* Bi3Te2S (No. 164), conduction electrons: r²SCAN with spin–orbit coupling (remark: The undoped crystal's own electrons and holes change the coefficient by 10 μV/K or more up to 10²⁰ per cm³ at 300 K, up to 10²⁰ at 600 K and up to 10²¹ at 900 K, and the second set's often at heavier doping and lower temperature too. Those values, of which some even have their sign reversed, hang on the gap, and on giving electrons and holes the same relaxation time. r2SCAN usually makes a gap too narrow. HSE06 gives these bands a gap of 0.04 eV) highest power factor over relaxation time (300 K) 8.5 ×10¹⁰ W/(m K² s), highest power factor over relaxation time (600 K) 11 ×10¹⁰ W/(m K² s), highest power factor over relaxation time (900 K) 15 ×10¹⁰ W/(m K² s)
* K2TiHF7 (P21/m), electrons: HSE06 with spin–orbit coupling (remark: The electrons are so heavy that they may hop rather than move in bands, which the calculation assumes) highest power factor over relaxation time (300 K) 1.7 ×10¹⁰ W/(m K² s)
* Sr2Zn2Sb2O (No. 194), conduction electrons: HSE06 with spin–orbit coupling highest power factor over relaxation time (300 K) 13 ×10¹⁰ W/(m K² s), highest power factor over relaxation time (600 K) 34 ×10¹⁰ W/(m K² s), highest power factor over relaxation time (900 K) 58 ×10¹⁰ W/(m K² s)
* Sc2Zr8O19 (P-4m2), holes: HSE06 with spin–orbit coupling (remark: The holes are so heavy that they may hop rather than move in bands, which the calculation assumes) highest power factor over relaxation time (300 K) 4.3 ×10¹⁰ W/(m K² s), highest power factor over relaxation time (600 K) 13 ×10¹⁰ W/(m K² s), highest power factor over relaxation time (900 K) 22 ×10¹⁰ W/(m K² s)
* anti-Ruddlesden-Popper Ba4Sb2O (No. 139), conduction electrons: r²SCAN with spin–orbit coupling (remark: The undoped crystal's own electrons and holes change the coefficient by 10 μV/K or more up to 10¹⁸ per cm³ at 900 K, and the second set's often at heavier doping and lower temperature too. Those values hang on the gap, and on giving electrons and holes the same relaxation time. r2SCAN usually makes a gap too narrow. HSE06 gives these bands a gap of 0.95 eV) highest power factor over relaxation time (600 K) 12 ×10¹⁰ W/(m K² s), highest power factor over relaxation time (900 K) 25 ×10¹⁰ W/(m K² s)
* 8H-SiC (P63mc), holes: r²SCAN with spin–orbit coupling highest power factor over relaxation time (600 K) 34 ×10¹⁰ W/(m K² s), highest power factor over relaxation time (900 K) 60 ×10¹⁰ W/(m K² s)
* W2MoSe4S2 (No. 156), valence-band holes: r²SCAN with spin–orbit coupling (remark: The undoped crystal's own electrons and holes change the coefficient by 10 μV/K or more up to 10¹⁸ per cm³ at 600 K and up to 10¹⁹ at 900 K, and the second set's often at heavier doping and lower temperature too. Those values, of which some even have their sign reversed, hang on the gap, and on giving electrons and holes the same relaxation time. r2SCAN usually makes a gap too narrow. HSE06 gives these bands a gap of 0.84 eV) highest power factor over relaxation time (300 K) 3.3 ×10¹⁰ W/(m K² s), highest power factor over relaxation time (600 K) 9.9 ×10¹⁰ W/(m K² s), highest power factor over relaxation time (900 K) 21 ×10¹⁰ W/(m K² s)
* Ca2InSbO6 (No. 14), valence-band holes: HSE06 with spin–orbit coupling (remark: The holes are so heavy that they may hop rather than move in bands, which the calculation assumes) highest power factor over relaxation time (300 K) 15 ×10¹⁰ W/(m K² s), highest power factor over relaxation time (600 K) 18 ×10¹⁰ W/(m K² s), highest power factor over relaxation time (900 K) 17 ×10¹⁰ W/(m K² s)
* C4H5LiO2 (No. 15), conduction electrons: HSE06 with spin–orbit coupling (remark: The electrons are so heavy that they may hop rather than move in bands, which the calculation assumes) highest power factor over relaxation time (300 K) 9.5 ×10¹⁰ W/(m K² s), highest power factor over relaxation time (600 K) 9.7 ×10¹⁰ W/(m K² s), highest power factor over relaxation time (900 K) 8.4 ×10¹⁰ W/(m K² s)
* ordered Hg0.2Cd0.8Te (No. 160), conduction electrons: HSE06 with spin–orbit coupling highest power factor over relaxation time (300 K) 1.0 ×10¹⁰ W/(m K² s), highest power factor over relaxation time (600 K) 2.8 ×10¹⁰ W/(m K² s), highest power factor over relaxation time (900 K) 5.0 ×10¹⁰ W/(m K² s)
* half-Heusler TiRhSb (F-43m), holes: HSE06 with spin–orbit coupling highest power factor over relaxation time (300 K) 15 ×10¹⁰ W/(m K² s), highest power factor over relaxation time (600 K) 49 ×10¹⁰ W/(m K² s), highest power factor over relaxation time (900 K) 88 ×10¹⁰ W/(m K² s)
* YBiSe3 (No. 11), valence-band holes: r²SCAN with spin–orbit coupling (remark: The undoped crystal's own electrons and holes change the coefficient by 10 μV/K or more up to 10¹⁸ per cm³ at 900 K, and the second set's often at heavier doping and lower temperature too. Those values hang on the gap, and on giving electrons and holes the same relaxation time. r2SCAN usually makes a gap too narrow. HSE06 gives these bands a gap of 1.04 eV) highest power factor over relaxation time (with a coefficient of at least 100 microvolt per K, 600 K) 11 ×10¹⁰ W/(m K² s)
* ordered ZnSe0.8S0.2 (No. 156), valence-band holes: r²SCAN with spin–orbit coupling highest power factor over relaxation time (300 K) 3.3 ×10¹⁰ W/(m K² s), highest power factor over relaxation time (600 K) 13 ×10¹⁰ W/(m K² s), highest power factor over relaxation time (900 K) 27 ×10¹⁰ W/(m K² s)
* TlC4O2F2 (No. 2), valence-band holes: r²SCAN with spin–orbit coupling highest power factor over relaxation time (600 K) 19 ×10¹⁰ W/(m K² s)
* Ag2In2SiSe6 (No. 9), valence-band holes: r²SCAN with spin–orbit coupling (remark: The undoped crystal's own electrons and holes change the coefficient by 10 μV/K or more up to 10¹⁸ per cm³ at 900 K, and the second set's often at heavier doping and lower temperature too. Those values hang on the gap, and on giving electrons and holes the same relaxation time. r2SCAN usually makes a gap too narrow. HSE06 gives these bands a gap of 1.41 eV) highest power factor over relaxation time (300 K) 7.0 ×10¹⁰ W/(m K² s), highest power factor over relaxation time (600 K) 17 ×10¹⁰ W/(m K² s), highest power factor over relaxation time (900 K) 25 ×10¹⁰ W/(m K² s)
* Na2SrMg(PO4)2 (C2/c), holes: r²SCAN with spin–orbit coupling (remark: The holes are so heavy that they may hop rather than move in bands, which the calculation assumes) highest power factor over relaxation time (300 K) 12 ×10¹⁰ W/(m K² s), highest power factor over relaxation time (600 K) 17 ×10¹⁰ W/(m K² s)
* GaS (No. 187), valence-band holes: HSE06 with spin–orbit coupling highest power factor over relaxation time (900 K) 30 ×10¹⁰ W/(m K² s)
* alpha'-Sr2SiO4 (Pnma), holes: r²SCAN with spin–orbit coupling highest power factor over relaxation time (600 K) 25 ×10¹⁰ W/(m K² s), highest power factor over relaxation time (900 K) 28 ×10¹⁰ W/(m K² s)
* MgP4O11 (P21/c), electrons: HSE06 with spin–orbit coupling highest power factor over relaxation time (300 K) 3.1 ×10¹⁰ W/(m K² s), highest power factor over relaxation time (600 K) 8.5 ×10¹⁰ W/(m K² s), highest power factor over relaxation time (900 K) 14 ×10¹⁰ W/(m K² s)
* Bi3InTe6 (No. 160), conduction electrons: r²SCAN with spin–orbit coupling (remark: The undoped crystal's own electrons and holes change the coefficient by 10 μV/K or more up to 10¹⁹ per cm³ at 300 K, up to 10¹⁹ at 600 K and up to 10²⁰ at 900 K, and the second set's often at heavier doping and lower temperature too. Those values hang on the gap, and on giving electrons and holes the same relaxation time. r2SCAN usually makes a gap too narrow. HSE06 gives these bands a gap of 0.03 eV) highest power factor over relaxation time (300 K) 5.8 ×10¹⁰ W/(m K² s), highest power factor over relaxation time (600 K) 17 ×10¹⁰ W/(m K² s), highest power factor over relaxation time (900 K) 27 ×10¹⁰ W/(m K² s)
* Th(NO3)2(OH)2·2H2O (C2/c), holes: HSE06 with spin–orbit coupling (remark: The holes are so heavy that they may hop rather than move in bands, which the calculation assumes) highest power factor over relaxation time (300 K) 4.4 ×10¹⁰ W/(m K² s), highest power factor over relaxation time (600 K) 4.2 ×10¹⁰ W/(m K² s), highest power factor over relaxation time (900 K) 4.1 ×10¹⁰ W/(m K² s)
* Sr2ZnHfS5 (No. 36), valence-band holes: r²SCAN with spin–orbit coupling highest power factor over relaxation time (600 K) 17 ×10¹⁰ W/(m K² s), highest power factor over relaxation time (900 K) 24 ×10¹⁰ W/(m K² s)
* ordered Ba0.8Sr0.2Te (No. 166), conduction electrons: HSE06 with spin–orbit coupling highest power factor over relaxation time (with a coefficient of at least 100 microvolt per K, 900 K) 39 ×10¹⁰ W/(m K² s)
* La2Te4O11 (No. 15), valence-band holes: HSE06 with spin–orbit coupling highest power factor over relaxation time (300 K) 5.4 ×10¹⁰ W/(m K² s), highest power factor over relaxation time (600 K) 8.9 ×10¹⁰ W/(m K² s), highest power factor over relaxation time (900 K) 11 ×10¹⁰ W/(m K² s)